First-principles data

1. Ba2BiZnO6 (space group Fm-3m): r2SCAN meta-GGA real relative permittivity (n² − k²) at 633 nm 1.9, ε″(633 nm) 1.6
2. Ag3Mg4Pd2 (space group P-3m1): r2SCAN meta-GGA worst-axis resistivity scaling figure of merit ρ0 × λ 9.72 ×10⁻¹⁶ Ω m²